Simulation summary

HSE06@PBE gives a (11-20)-oriented surface of wurtzite AlP (5.8 Å film) a CBM depth below vacuum of 4.2 eV. r2SCAN predicts that Na4SnO4 (space group P-1) has a calculated widest DOS gap near the Fermi level EF of 2.710 eV and a calculated HOMO-LUMO gap of 2.710 eV. PET-OMat-S (machine-learned potential) gives HfNi4P2 (space group P42/mnm) an E_f of -0.8 eV atom⁻¹. HSE06@PBE gives oxygen-site nitrogen (N(O)) (next to 1 Ge and 2 Hf) in HfGeO4 (space group Cmmm) (6.25% N) a calculated widest DOS gap near the Fermi level EF of 2.207 eV, a calculated HOMO-LUMO gap of 2.207 eV, a net magnetic moment of the simulation cell (spin only) of 1 Bohr magnetons and a largest local magnetic moment (spin contribution) of 0.256 Bohr magnetons. PBE gives PtNiSi2 (space group P4mm) an electronic density of states near the Fermi level (within about 0.2 eV) of 0.252 states/eV per atom. WC gives a (111)-oriented surface of VZn3 (space group Pm-3m) (8.7 Å film) an electronic density of states near the Fermi level (within about 0.2 eV) of 1.048 states/eV per atom. PET-OMat-S (machine-learned potential) predicts that CoNiGeSi (space group P21/m) has an atomic volume of 13 Å³ per atom. PBE0@PBE gives a 2D slab of MgSbSe3 a valence band maximum below the vacuum level of 6.9 eV. revPBE+D3(BJ) predicts that a (100)-oriented surface of SnCuO2 (space group P4/nmm) (5.7 Å film) has a work function of 4.6 eV. r2SCAN predicts that a neutral native nitrogen interstitial (N(i)) in ordered Sc0.4In0.4Ga0.2N (space group Cm) (30-atom cell) has a net magnetic moment of the simulation cell (spin only) of 1 Bohr magnetons and a largest local magnetic moment (spin contribution) of 0.194 Bohr magnetons. HSE06+D3(BJ) gives a (010)-oriented surface of TlAlPAs (space group Pm) (10.4 Å film) a calculated Eg^dir of 1.493 eV. PBE+D3(BJ) predicts that the (11-20) surface of Ga2NP (space group P3m1) (7.0 Å film) has a valence band maximum below the vacuum level of 5.3 eV.